Computed values

Calculations on CH3NC(CH3)NCH2* → CH3NC(CH3)NCH* + H* on Ru(10-11) with RPBE//rev-vdW-DF2 (remark: not checked against measurements) yield a Δ_rE for separately adsorbed species of -0.54 eV.
Calculations on a bilayer of WSSe (S-W-Se from the bottom) on MoSSe (S-Mo-Se from the bottom) in AbA BaB stacking (atomic planes listed from the bottom, A/B/C for anions, layers strained to share one in-plane unit cell) with HSE06 on r2SCAN+rVV10 geometries (remark: not checked against measurements) yield an E_v(Γ) vs. top-surface vacuum level of -4.838 eV, a layer 1 character of the valence-band maximum (bottom layer = 1) of 77 %, a layer 2 character of the valence-band maximum (bottom layer = 1) of 23 %, a conduction band minimum at K relative to the top vacuum level of -3.258 eV, a layer-projected weight of the conduction band minimum (CBM) on layer 1 from the bottom of 0.00 % and a layer-projected weight of the conduction band minimum (CBM) on layer 2 from the bottom of 100 %.
With r2SCAN+rVV10//rev-vdW-DF2, we obtain for the reaction Ti(NH2)(Cp)* → Ti(NH2)* + (Cp)* on N/Ti-terminated TiN(100) (remark: the same calculation in rev-vdW-DF2 missed its lab check) an activation energy from the adsorbed reactant of 2.12 eV.
With B3LYP-D4/C-PCM, we obtain for the third intermediate in the aqueous cleavage of the Si-N bond of Si(NH2)3-NHCH3 (a cluster model of SiCN) by HF with H3O⁺ (3 further explicit waters, etchant at 1 mol/L, its parts already together, associative path; at this point: adduct) a Si–N distance to the leaving group of 1.864 Å, a new Si–O bond length of 1.637 Å and an angle between the newly bound group and the leaving group at the reaction center of 111 °.
With rev-vdW-DF2, we obtain for the band of the antisymmetric deformation of CH3 bonded to O (2 modes per cell) at the reacting site after the step O-H* + Si(nPr)(OMe)3 → O-Si(nPr)(OMe)2* + MeOH on Q³ α-cristobalite SiO2(101) surface (4.9 SiOH nm⁻²) (1.6 nm² surface cell) (remark: not checked against measurements; the product may have lower forms) an integrated IR absorption intensity per cell, polarised along the surface normal of 2.2 km/mol.
With rev-vdW-DF2//PBE0-D3(BJ), we obtain for the gas-phase reaction SiH2(CH3)2 → Si(CH3)2 + H2 (remark: the same calculation in ωB97M-V missed its lab check on main-group barriers) a ΔH‡ at 298 K for one step of 245.1 kJ/mol.
Calculations on NH2NH adsorbed on the Mo(110) surface at an ethylbenzene precoverage of 1.1 nm⁻² (1.75 nm² cell, PhEt: ethylbenzene) with optB88-vdW//rev-vdW-DF2 (remark: the same calculation in rev-vdW-DF2 missed its lab check on clean surfaces; the clean surface's cell may differ in width) yield a change in adsorption energy relative to the clean surface (positive = weaker binding) of 0.14 eV.
With B2GP-PLYP-D3(BJ)//ωB97X-D3(BJ), we obtain for the gas-phase dissociative ionization e⁻ + ZrCl2(OtBu) → ZrCl2⁺ + OtBu + 2 e⁻ (remark: not checked against measurements) a minimum energy thermochemically required for the reaction at 0 K of 12.79 eV.
Calculations on an isolated slab with 8 metal-atom layers built from bulk P21/c Hf0.5Zr0.5O2 in the (011) orientation (Hf and Zr ordered in alternating planes, 1 × (O → 2 F) per face per 38 Å² surface cell) with r2SCAN+rVV10 (remark: not checked against measurements) yield a mean bond length of F bound to 1 cation (at the face with the lower vacuum level) of 1.90 Å, a mean Bader charge of F bound to 1 cation (at the face with the lower vacuum level) of -0.69 e, a mean d(M–F_2c) on the lower-E_vac face of 2.14 Å, a Bader charge averaged over F sites bound to 2 cations on the face of lower vacuum level of -0.76 e, a mean d(M–O_3c) on the lower-E_vac face of 2.10 Å and a Bader charge averaged over O sites bound to 3 cations on the face of lower vacuum level of -1.31 e.
Calculations on the reaction Si(CH3)3(N(C(CH3)(NCH3))(CH3))* → Si(CH3)2(N(C(CH3)(NCH3))(CH3))* + CH3* on Cu(111) with rev-vdW-DF2 yield a silicon-carbon distance in the activated complex (bond being broken) of 2.31 Å, an absolute value of the transition-state imaginary frequency, frozen slab of 220 1/cm, a net charge on the adsorbate at the saddle point (Bader partitioning) of -0.06 e and a change in forward activation energy on including zero-point energy of -0.02 eV.
Calculations on a substitutional Ge impurity at the Al site complexed with an Al-site vacancy in α-Al2O3 (charge +1, spin 3/2, about C3 symmetry, nucleus: Al with 6 O at 1.79 to 2.04 Å, 1.94 Å from the atom with the most spin, mean of 3 alike) with DD-PBE0 on HSE06 geometries (remark: a state with opposed spins is lower; the ground state is unsure; the isotropic part lacks core polarization) yield a ²⁷Al isotropic hyperfine coupling constant of -5.61 MHz and an axial part b of the aluminum-27 hyperfine interaction (A∥ = A_iso + 2b) of 0.49 MHz.
Calculations on the reaction InCl2* + F* → In vacancy + InFCl2(g) at a top In atom (originally bonded to 6 F) on InF3 (01-12) (1.17 nm² supercell) with HSE06-D3(BJ)//r2SCAN+rVV10 (remark: not checked against measurements; a state may be metastable) yield an energy required for desorption of the etch product of 3.97 eV.
Calculations on the reaction Hf(NMe2)4 → C8H23HfN4* + H* (by C-H scission; Hf(NMe2)4 = tetrakis(dimethylamido)hafnium) on bare (110) face of tungsten (at a gas pressure of 10 Pa, in a 1.13 nm² simulation cell) with transition-state theory on r2SCAN+rVV10 (remark: this method missed its lab check on sticking probabilities) yield an Arrhenius activation energy at 250 °C, relative to the adsorbed state of 0.29 eV, a log10(A / s⁻¹) for the reaction from the adsorbed state at 250 °C of 13.2, a log10(k/s⁻¹) from the adsorbed state at 250 °C of 10.5, a log10 of the rate constant of the reverse reaction in s⁻¹ at 250 °C of 0.5 and a base-10 logarithm of the reactive sticking coefficient, 250 °C of 0.0.
With harmonic transition-state theory on rev-vdW-DF2, we obtain for the surface reaction Mo(HCl)(NH2)Cl3(ads) → Mo(NH2)Cl3(ads) + HCl(ads) on Mo/N-terminated β-Mo2N(001) (remark: this method missed its lab check on barriers) a decadic logarithm of the forward rate coefficient in s⁻¹ at 200 °C of 10.6, a decadic logarithm of the forward rate coefficient in s⁻¹ at 300 °C of 11.0, a decadic logarithm of the forward rate coefficient in s⁻¹ at 400 °C of 11.3 and a log10(k_rev/s⁻¹) at 300 °C, per site at unit coverages of 9.8.
Calculations on the reaction Hf(NMe2)4 → HfC8H24N4(H)* (in which the surface's O-H bond parts, with what it took from the surface in brackets; Hf(NMe2)4 = tetrakis(dimethylamido)hafnium) at a full inhibitor layer of methanesulfonic acid (bound by MeSO3H + OH* → CH3SO3* + H2O; 4.2 per nm²) on a-HfO2 (6.7 OH/nm²) (surface cell area 1.19 nm²) with optB88-vdW//r2SCAN+rVV10 (remark: not checked against measurements; one patch of a glass that a learned potential made; other bonds change too) yield a saddle-point energy relative to the isolated reactants of 0.63 eV, an energy barrier with respect to the adsorbed state of 1.70 eV and a shift of the transition-state energy by the inhibitor, inhibited less uninhibited surface, each at its best site of 2.91 eV.
With r²SCAN, we obtain for interstitial boron at the Σ = 11 (113)[1-10] symmetrical tilt grain boundary in fluorite-type CoSi2 (area per solute atom of 0.94 nm²) (remark: not checked against measurements) a ground-state-site segregation energy from an interstitial site in bulk CoSi2 (negative if energetically favourable) of -1.56 eV.
Calculations on tetra-auricupride (CuAu) ((001)-oriented single crystal, current direction [100], completely diffuse boundary scattering at the surfaces) with RPBE + a Boltzmann size-effect model (remark: not checked against measurements; its bulk resistivity comes from a calculation that missed its lab check; the lattice has imaginary phonons at 295 K in one or more functionals) yield a ρ_film (5 nm, 295 K) of 10.4 μΩ cm, a ρ_film (10 nm, 295 K) of 7.33 μΩ cm and a ρ_film (20 nm, 295 K) of 5.48 μΩ cm.
With transition-state theory with Eckart tunneling on PW6B95-D3(BJ)//ωB97X-D3(BJ), we obtain for the gas-phase abstraction TiCl4 + SiCl3 → TiCl3 + SiCl4 (remark: not checked against measurements; overstated, as the saddle lies below the reactants) a base-10 logarithm of the limiting high-pressure rate constant k_∞ in cm³ molecule⁻¹ s⁻¹ at 100 °C of -14.0, a base-10 logarithm of the limiting high-pressure rate constant k_∞ in cm³ molecule⁻¹ s⁻¹ at 200 °C of -14.3, a base-10 logarithm of the limiting high-pressure rate constant k_∞ in cm³ molecule⁻¹ s⁻¹ at 300 °C of -14.4 and a base-10 logarithm of the limiting high-pressure rate constant k_∞ in cm³ molecule⁻¹ s⁻¹ at 400 °C of -14.5.
Calculations on the intermediate in the aqueous cleavage of the Si-H bond of Si(OH)3-H by water (3 further explicit waters, in pure water, associative path; at this point: adduct) with B3LYP-D4/C-PCM yield a Si–H distance to the leaving group of 1.536 Å.
Calculations on ε-NiIn with r²SCAN (remark: not checked against measurements) yield a combined area of the spin-up and spin-down Fermi surfaces of 23.0 Å⁻², a Fermi velocity averaged over the Fermi surface of 7.25 ×10⁵ m/s and an electronic density of states at the Fermi energy, N(E_F) of 0.410 states/(eV atom).
Calculations on an O atom (bonded to 1 In and 2 Zn; 1.68 Å from the defect) at interstitial H (charge +1; as a hydroxyl; nearest metals Zn at 2.4 Å, Zn at 2.4 Å, In at 2.6 Å, Zn at 2.7 Å and In at 2.9 Å) in InGaZnO4 quenched into the amorphous state at 3 K ps⁻¹ with r²SCAN (remark: not checked against measurements; a learned potential made the glass; without the cell's charged background, about 0.2 eV higher per unit of positive charge; with the core hole its sign may differ) yield an O 1s binding energy shift without final-state effects, relative to the O average in the defect-free film of 0.06 eV and an initial-state oxygen 1s core-electron binding energy minus that of the same atom without the defect of 0.32 eV.
With LAK ΔSCF on r2SCAN geometries, we obtain for a hydroxyl's O at interstitial H (charge +1) in Ga2O3 (amorphous) (remark: a learned potential made the glass; some sites include a lasting rearrangement of the glass) a 1σ spread of the O 1s core-level binding-energy shift over 16 sites of 0.37 eV.
Calculations on SiH4 surface species on a Mo5Si3(110) slab with silicon termination with RPBE//rev-vdW-DF2 (remark: the same calculation in rev-vdW-DF2 missed its lab check on binding energies; some starts fell apart, so it may be short-lived) yield a free energy of adsorption with harmonic vibrational contributions at 200 °C and 10 Pa of 0.62 eV, a free energy of adsorption with harmonic vibrational contributions at 300 °C and 10 Pa of 0.85 eV and a free energy of adsorption with harmonic vibrational contributions at 400 °C and 10 Pa of 1.08 eV.
With r2SCAN with HSE06 band edges, we obtain for a substitutional Mg impurity at the Si site in alpha-Si3N4 (6c site, 4 nitrogen neighbours, average distance 1.73 Å, chemical potentials fixed at the pure-element values) (remark: not checked against measurements) an energy of defect formation with the Fermi level at the gap centre of 1.77 eV and a lowest-formation-energy charge state at midgap of -2 e.